Simulation summary

slab model of the orthorhombic Pca21 Hf0.5Zr0.5O2 (010) surface (free-standing, 6 cation layers), polar axis c, Hf and Zr in alternate planes, 2×1 cell, bare, doped with 2 La for Hf and 1 O vacancy per 53 Å² cell, dopants in the outermost cation layer
functional: r2SCAN+rVV10
remark: not checked against measurements; includes a lasting rearrangement of the host; the k-mesh can miss a band edge
ionisation potential of the dopant-side surface: 5.86 eV
ionization energy at the surface far from the dopants: 8.07 eV
surface electron affinity on the side of the slab closer to the dopants: 1.80 eV
surface electron affinity on the side of the slab furthest from the dopant atoms: 4.00 eV
theoretical bandgap energy (counting any surface states): 4.07 eV

t-ZrO2 (100) slab in vacuum (P42/nmc, 8 cation layers), planes indexed using lattice constants 3.6, 3.6, 5.2 Å, after adsorption of 1 NH3 on each face of the 37 Å² cell
functional: one-shot HSE06 on r2SCAN+rVV10 orbitals and geometries
remark: this method missed its lab check; it may have no barrier to the lower form; sensitive to the arrangement of H; only metastable; the k-mesh can miss a band edge
mean bulk-based ionization potential (IP) of the top and bottom surfaces: 7.04 eV

a free-standing (101) film of 6 cation layers cut from tetragonal (P42/nmc) HfO2, indexed on a 3.6 × 3.6 × 5.2 Å cell, with 2 H2O taken up on each face, doped with 2 La for Hf and 1 O vacancy per 45 Å² cell, dopants in the second cation layer at the face with the lower vacuum level before doping
functional: one-shot HSE06 on r2SCAN+rVV10 orbitals and geometries
remark: not checked against measurements; sensitive to the arrangement of H; the k-mesh can miss a band edge
IP (face with the higher vacuum level prior to doping): 7.71 eV
vacuum level minus VBM at the face whose vacuum level was lower before doping: 7.42 eV
χ at the face whose vacuum level was higher before doping: 2.24 eV
EA at the face with the lower vacuum level prior to doping: 1.96 eV
theoretical bandgap energy (counting any surface states): 5.46 eV

isolated slab with 6 metal-atom layers built from bulk antipolar Pbca Hf0.5Zr0.5O2 in the (001) orientation, Miller indices referred to a 10.0 × 5.2 × 5.1 Å cell, alternating Hf and Zr planes, under +3% biaxial strain, clean surfaces
functional: r2SCAN+rVV10
remark: not checked against measurements; it may have no barrier to the lower form; only metastable; the k-mesh can miss a band edge
ionization energy of the surface with the higher vacuum level: 8.10 eV
ionization energy of the surface with the lower vacuum level: 7.94 eV
higher-vacuum-level-side electron affinity: 4.10 eV
electron affinity of the surface with the lower vacuum level: 3.93 eV

slab model of the orthorhombic Pca21 ZrO2 (001) surface (free-standing, 6 cation layers), polar axis ∥ c, per 1×2 cell of 53 Å²: 2 OH⁻ on the positive face, 2 H⁺ on the negative face, 2 Ga-for-Zr substitutions, 1 O vacancy, with Ga in the surface cation layer at the negative end of the polarization
functional: r2SCAN+rVV10
remark: not checked against measurements; sensitive to the arrangement of H; the k-mesh can miss a band edge
ionization potential of the positively poled surface: 6.80 eV
ionization energy of the negative polar surface: 5.72 eV
electron affinity of the positive polar surface: 3.02 eV
electron affinity (negative polarization face): 1.93 eV
theoretical bandgap energy (counting any surface states): 3.79 eV

slab model of the monoclinic ZrO2 (001) surface (P21/c, free-standing, 6 cation layers), 2×1 cell, bare faces, 1 lanthanum in place of zirconium and 1 fluorine in place of oxygen per 54 Å² cell, dopants in the first cation layer from the surface
functional: r2SCAN+rVV10
remark: not checked against measurements; the k-mesh can miss a band edge
ionisation potential of the dopant-side surface: 6.64 eV
ionization energy at the surface far from the dopants: 8.10 eV
surface electron affinity on the side of the slab closer to the dopants: 2.35 eV
surface electron affinity on the side of the slab furthest from the dopant atoms: 3.81 eV
theoretical bandgap energy (counting any surface states): 4.29 eV

t-Hf0.5Zr0.5O2 (101) slab in vacuum (P42/nmc, 6 cation layers), indexed on a 3.6 × 3.6 × 5.2 Å cell, Hf and Zr in alternate planes, bare, doped with 1 Ce for Hf per 45 Å² cell, dopants in the outermost cation layer
functional: one-shot HSE06 on r2SCAN+rVV10 orbitals and geometries
remark: not checked against measurements; the k-mesh can miss a band edge
ionisation potential of the dopant-side surface: 7.50 eV
ionization energy at the surface far from the dopants: 7.89 eV
surface electron affinity on the side of the slab closer to the dopants: 2.93 eV
surface electron affinity on the side of the slab furthest from the dopant atoms: 3.32 eV
theoretical bandgap energy (counting any surface states): 4.57 eV

free-standing (10-10) film of 4 cation layers cut from hexagonal (P-3m1) La2O3, 5 H2O adsorbed per side per 48 Å², (2×1) surface unit cell, indices of the 3.9 × 3.9 × 6.1 Å bulk cell
functional: r2SCAN+rVV10
remark: not checked against measurements; sensitive to the arrangement of H; the k-mesh can miss a band edge
ionization energy averaged over both surfaces: 5.51 eV
electron affinity χ (two-surface average): 1.30 eV
theoretical bandgap energy (counting any surface states): 4.21 eV